DFT results

NH4Li2Be2F7 (Pnma, orthorhombic)
functional: r²SCAN shifted to the HSE06 gap
direct absorption edge (α = 1 μm⁻¹): 9.81 eV
calculated onset energy in excess of the band gap Eg: 0.20 eV
direct absorption edge (α = 10 μm⁻¹): 10.37 eV
direct optical absorption coefficient α at λ = 589 nm: 0.00 per μm
ideal solar cell efficiency for a 0.5 μm thick absorber with direct absorption only: 0.0 %

CsIF6 (R-3, rhombohedral)
functional: r²SCAN shifted to the HSE06 gap + SOC
direct absorption edge (α = 1 μm⁻¹): 4.86 eV
calculated onset energy in excess of the band gap Eg: 0.00 eV
direct absorption edge (α = 10 μm⁻¹): 4.86 eV
direct optical absorption coefficient α at λ = 589 nm: 0.00 per μm
ideal solar cell efficiency for a 0.5 μm thick absorber with direct absorption only: 0.0 %

Cs2CdP2O7 (Pnma)
functional: r²SCAN shifted to the HSE06 gap
direct absorption edge (α = 1 μm⁻¹): 6.11 eV
calculated onset energy in excess of the band gap Eg: 0.79 eV
direct absorption edge (α = 10 μm⁻¹): 7.19 eV
direct optical absorption coefficient α at λ = 589 nm: 0.00 per μm
ideal solar cell efficiency for a 0.5 μm thick absorber with direct absorption only: 0.0 %

ReCa2RbN4 (Pmn21, orthorhombic)
functional: r²SCAN shifted to the HSE06 gap
direct absorption edge (α = 1 μm⁻¹): 4.03 eV
calculated onset energy in excess of the band gap Eg: 0.08 eV
direct absorption edge (α = 10 μm⁻¹): 4.11 eV
direct optical absorption coefficient α at λ = 589 nm: 0.00 per μm
ideal solar cell efficiency for a 0.5 μm thick absorber with direct absorption only: 0.0 %